When tetragonal Ti₃Ni₄Bi₂Sb₂ (I-42m, #121) is calculated with r2SCAN, the √⟨u²⟩ per Cartesian component for Ti at 298 K is 0.070 angstrom, the √⟨u²⟩ per Cartesian component for Ni at 298 K is 0.072 angstrom, the √⟨u²⟩ per Cartesian component for Bi at 298 K is 0.073 angstrom and the √⟨u²⟩ per Cartesian component for Sb at 298 K is 0.069 angstrom.
When monoclinic CaAsP (Pm, #6) is calculated with r2SCAN, the √⟨u²⟩ per Cartesian component for Ca at 298 K is 0.099 angstrom, the √⟨u²⟩ per Cartesian component for As at 298 K is 0.096 angstrom and the √⟨u²⟩ per Cartesian component for P at 298 K is 0.099 angstrom.
When monoclinic Ba₂CoSi₂O₇ (C2/c, #15) is calculated with r²SCAN+U, the √⟨u²⟩ per Cartesian component for Ba at 298 K is 0.089 angstrom, the √⟨u²⟩ per Cartesian component for Co at 298 K is 0.086 angstrom, the √⟨u²⟩ per Cartesian component for Si at 298 K is 0.077 angstrom and the √⟨u²⟩ per Cartesian component for O at 298 K is 0.100 angstrom.
We ran r2SCAN on trigonal Sr₂ZnMnO₂S₂ (P3m1, #156) and found that its √⟨u²⟩ per Cartesian component for Sr at 298 K is 0.098 angstrom, its √⟨u²⟩ per Cartesian component for Zn at 298 K is 0.106 angstrom, its √⟨u²⟩ per Cartesian component for Mn at 298 K is 0.104 angstrom, its √⟨u²⟩ per Cartesian component for O at 298 K is 0.099 angstrom and its √⟨u²⟩ per Cartesian component for S at 298 K is 0.098 angstrom.
When tetragonal Ag₂MnGeS₄ (I-4, #82) is calculated with r2SCAN, the √⟨u²⟩ per Cartesian component for Ag at 298 K is 0.183 angstrom, the √⟨u²⟩ per Cartesian component for Mn at 298 K is 0.131 angstrom, the √⟨u²⟩ per Cartesian component for Ge at 298 K is 0.105 angstrom and the √⟨u²⟩ per Cartesian component for S at 298 K is 0.127 angstrom.
We ran r²SCAN+rVV10 on rhombohedral Ca₆N₂Te₃ (R-3c, #167) and found that its √⟨u²⟩ per Cartesian component for Ca at 298 K is 0.098 angstrom, its √⟨u²⟩ per Cartesian component for N at 298 K is 0.088 angstrom and its √⟨u²⟩ per Cartesian component for Te at 298 K is 0.093 angstrom.
We ran r2SCAN on orthorhombic Mg₆Sn₂Ge (Immm, #71) and found that its √⟨u²⟩ per Cartesian component for Mg at 298 K is 0.110 angstrom, its √⟨u²⟩ per Cartesian component for Sn at 298 K is 0.093 angstrom and its √⟨u²⟩ per Cartesian component for Ge at 298 K is 0.093 angstrom.
When elpasolite Cs₂NaScF₆ (Fm-3m, #225) is calculated with r2SCAN, the √⟨u²⟩ per Cartesian component for Cs at 298 K is 0.116 angstrom, the √⟨u²⟩ per Cartesian component for Na at 298 K is 0.124 angstrom, the √⟨u²⟩ per Cartesian component for Sc at 298 K is 0.093 angstrom and the √⟨u²⟩ per Cartesian component for F at 298 K is 0.126 angstrom.
When rhombohedral K₃Au₃As₂ (R-3m, #166) is calculated with r²SCAN+rVV10, the √⟨u²⟩ per Cartesian component for K at 298 K is 0.167 angstrom, the √⟨u²⟩ per Cartesian component for Au at 298 K is 0.141 angstrom and the √⟨u²⟩ per Cartesian component for As at 298 K is 0.131 angstrom.
We ran r2SCAN on cubic Zn₂Ti₃O₈ and found that its √⟨u²⟩ per Cartesian component for Zn at 298 K is 0.077 angstrom, its √⟨u²⟩ per Cartesian component for Ti at 298 K is 0.073 angstrom and its √⟨u²⟩ per Cartesian component for O at 298 K is 0.078 angstrom.
We ran r²SCAN+rVV10 on orthorhombic Sc₃SbTe₂ (Immm, #71) and found that its √⟨u²⟩ per Cartesian component for Sc at 298 K is 0.109 angstrom, its √⟨u²⟩ per Cartesian component for Sb at 298 K is 0.092 angstrom and its √⟨u²⟩ per Cartesian component for Te at 298 K is 0.092 angstrom.
We ran r2SCAN on tetragonal YAgOTe (P4/nmm, #129) and found that its √⟨u²⟩ per Cartesian component for Ag at 298 K is 0.135 angstrom, its √⟨u²⟩ per Cartesian component for Y at 298 K is 0.079 angstrom, its √⟨u²⟩ per Cartesian component for O at 298 K is 0.083 angstrom and its √⟨u²⟩ per Cartesian component for Te at 298 K is 0.099 angstrom.
When tetragonal Ba₅Bi₃O (I4/mcm, #140) is calculated with r²SCAN+rVV10, the √⟨u²⟩ per Cartesian component for Ba at 298 K is 0.127 angstrom, the √⟨u²⟩ per Cartesian component for Bi at 298 K is 0.116 angstrom and the √⟨u²⟩ per Cartesian component for O at 298 K is 0.118 angstrom.
When tetragonal Sr₂CaBiN (P4/mmm, #123) is calculated with r²SCAN+rVV10, the √⟨u²⟩ per Cartesian component for Sr at 298 K is 0.100 angstrom, the √⟨u²⟩ per Cartesian component for Ca at 298 K is 0.116 angstrom, the √⟨u²⟩ per Cartesian component for Bi at 298 K is 0.097 angstrom and the √⟨u²⟩ per Cartesian component for N at 298 K is 0.086 angstrom.
We ran r2SCAN on rhombohedral BiAlO₃ (R3c, #161) and found that its √⟨u²⟩ per Cartesian component for Bi at 298 K is 0.080 angstrom, its √⟨u²⟩ per Cartesian component for Al at 298 K is 0.066 angstrom and its √⟨u²⟩ per Cartesian component for O at 298 K is 0.079 angstrom.
When monoclinic ZrMo₂O₈ (C2/m, #12) is calculated with r²SCAN+rVV10, the √⟨u²⟩ per Cartesian component for Zr at 298 K is 0.105 angstrom, the √⟨u²⟩ per Cartesian component for Mo at 298 K is 0.102 angstrom and the √⟨u²⟩ per Cartesian component for O at 298 K is 0.130 angstrom.